{"compound": "cubic CaSiO3 perovskite", "space_group": "Pm-3m", "system": "+4.5% biaxial strain in the (110) plane, other dimensions held", "method": "CHGNet 0.3.0+D3(BJ) (machine-learned potential)", "energy relative to the unstrained cell [meV/atom]": 54.79, "mean in-plane stress, positive in tension [GPa]": 20.07}
{"compound": "Se4Te2TiW2", "space_group": "P3m1", "method": "HSE12", "computed band gap [eV]": 0.00}